When Sr4Zn (I4/mmm) ((100) biaxial strain, ε = +2.4%) is calculated with PET-OMAD-S (machine-learned potential), the strain energy Es is 5.462 meV per atom and the ⟨σ∥⟩ (tension positive) is 0.840 GPa.
We ran rVV10 on C4H10N2O4 (P212121) and found that its electron band mass is 3.34 m₀.
We ran DFT-LDA on Ba2HfZrSb4 (P2/m) and found that its density of states N(E) averaged over approximately EF ± 0.2 eV is 0.222 states/eV per atom.
When cinnabar-type HgO ((10-10) biaxial strain, ε = -1.5%) is calculated with rev-vdW-DF2 (remark: doubtful), the hole effective mass (harmonic mean over directions) is 1.506 m₀.
We ran DFT (PBEsol) on Pd3Au4 (Immm) and found that its formation energy per atom is -0.09 eV atom⁻¹.
We ran r2SCAN+rVV10 on W2CrSe4Te2 (P3m1) and found that its atomic volume is 22.5 A^3/atom.
We ran PBE+U on TlPVO4 (C2/c) and found that its atomic volume is 16.1 A^3/atom.
We ran DFT (PBEsol) on CoMnVS4 (Cm) (spins up-up-down) and found that its atomic volume is 13.3 A^3/atom.
When V12W2SiGe (Fm-3) is calculated with vdW-DF2, the calculated band gap Eg is 0.00 eV.
We ran GFN1-xTB (tight binding) on InGa3BAs5 (R3m) (at 6 GPa) and found that its atomic volume is 20.5 A^3/atom.
We ran hybrid DFT (HSE06) on Pb3SnHg2Te6 (Cmmm) and found that its density of states N(E) averaged over approximately EF ± 0.4 eV is 0.237 states/eV per atom.
We ran BLYP on Sr3CaSe4 (Pm-3m) (shear strain of +1.12% between the [110] and [001] directions) and found that its strain energy Es is 0.277 meV per atom and its τ is 0.255 GPa.